Computed values

With r2SCAN+SOC, we obtain for the CsZnAs(010) surface (C2/m, monoclinic) (8.3 Å film) an ionization potential (IP) of 2.55 eV.
With r²SCAN, we obtain for the SrCaSn(110) surface (F-43m, cubic) (16.3 Å film) an ionization potential (IP) of 3.33 eV.
Calculations on the Fr2TaOCl5(100) surface (I4mm, tetragonal) (7.1 Å film) with GGA-PBEsol yield an ionization potential (IP) of 6.69 eV.
Calculations on the alpha-thorium tetrachloride(100) surface (9.7 Å film) with GGA-PBEsol yield an ionization potential (IP) of 8.19 eV.
Calculations on the Cs4BeP2(11-20) surface (R-3m, rhombohedral) (12.0 Å film) with HLE17 yield an ionization potential (IP) of 2.53 eV.
Calculations on the Rb2LiCoCl6(11-20) surface (P-3m1, trigonal) (13.7 Å film) with r²SCAN yield an ionization potential (IP) of 6.47 eV.
Calculations on the Ba2SrFeO6(100) surface (I4/m, tetragonal) (8.8 Å film) with r²SCAN yield an ionization potential (IP) of 4.48 eV.
With GGA-PBEsol, we obtain for the In2PBi(110) surface (I-42d, tetragonal) (8.9 Å film) an ionization potential (IP) of 4.66 eV.
With HLE17, we obtain for the CsBr2(100) surface (I4/mmm, tetragonal) (12.2 Å film) an ionization potential (IP) of 6.45 eV.
With LDA, we obtain for the (010) facet of cobaltite (cobalt sulfarsenide) (16.5 Å film) an ionization potential (IP) of 4.90 eV.
With r²SCAN, we obtain for the (110) surface of CdF2 (P42/mnm) (14.5 Å film) an ionization potential (IP) of 8.40 eV. When CdF2 (Fm-3m) is measured, the ionisation energy is 11.7 eV (photoemission threshold, UPS).
With TASK, we obtain for the YInSe3(11-20) surface (R3c, rhombohedral) (14.1 Å film) an ionization potential (IP) of 6.12 eV.
Calculations on the In5N3As2(11-20) surface (R-3m, rhombohedral) (3.5 Å film) with HSE12s (remark: doubtful: this k-mesh is coarse for a metal) yield an ionization potential (IP) of 5.40 eV.
With r²SCAN, we obtain for the CaTaNO2(100) surface (I4/mcm, tetragonal) (8.1 Å film) an ionization potential (IP) of 5.21 eV.
Calculations on the (11-20) surface of RuTlF6 (R-3m) (3.9 Å film) with HISS yield an ionization potential (IP) of 9.96 eV.
Calculations on the (010) facet of Sc2Se3 (scandium(III) selenide) (P21/m, monoclinic) (5.7 Å film) with LDA yield an ionization potential (IP) of 5.70 eV.
Calculations on a two-dimensional (2D) nanosheet of HfSSe (P21/m, monoclinic) (2 layers) with HSE06+D3(BJ) yield an ionization potential (IP) of 6.35 eV.
Calculations on the D4-ordered silver antimony telluride(110) surface (12.0 Å film) with HSE06 yield an ionization potential (IP) of 4.52 eV.
With HSE06, we obtain for a Se-on-As substitution (SeAs) in a sheet of AsP3 (1 in 12) (remark: doubtful) an ionization potential (IP) of 5.79 eV.
Calculations on a two-dimensional (2D) nanosheet of SrMg2I6 with SCAN yield an ionization potential (IP) of 6.84 eV.
Calculations on a sheet of CdAt2 (R-3m) (3 layers) with r2SCAN+D3(BJ) yield an ionization potential (IP) of 6.01 eV.
With HSE06, we obtain for the (11-20) surface of CsRbAuCl (R3m) (7.2 Å film) an ionization potential (IP) of 4.69 eV.
With HSE06, we obtain for the MgHgS2(010) surface (Cm, monoclinic) (4.1 Å film) an ionization potential (IP) of 6.72 eV.
With PBEsol+D3(BJ), we obtain for the Zn2OSe(110) surface (I-42d, tetragonal) (5.4 Å film) an ionization potential (IP) of 5.71 eV.
Calculations on the (010) surface of Cd5S2Se2Te (Cm) (6.4 Å film) with SCAN+rVV10 yield an ionization potential (IP) of 5.88 eV.
Calculations on the (110) facet of CuV2O6 (copper metavanadate) (P-1, triclinic) (9.6 Å film) with HSE06 yield an ionization potential (IP) of 9.21 eV.
With GGA-PBEsol, we obtain for the BeZn4Se3Te2(100) surface (Imm2, orthorhombic) (8.1 Å film) an ionization potential (IP) of 5.31 eV.
With WC, we obtain for the (001) surface of SrSeO3 (P21/m) (12.5 Å film) an ionization potential (IP) of 5.34 eV.
With HLE17, we obtain for a two-dimensional (2D) nanosheet of Tl5InS4 (C2/m, monoclinic) (2 layers) an ionization potential (IP) of 5.42 eV.
With rVV10, we obtain for a film, in (10-10) orientation, of AlSiO3 (about 8 Å thick (on the ordered crystal's own axes), with Te for the outermost O) an ionization potential (IP) of 3.61 eV.
Calculations on the Ca3CrN3(001) surface (Cmcm, orthorhombic) (10.0 Å film) with r²SCAN yield an ionization potential (IP) of 3.20 eV.
Calculations on a two-dimensional (2D) nanosheet of In2Si2TeS5 with GGA-PBEsol (remark: doubtful) yield an ionization potential (IP) of 6.08 eV.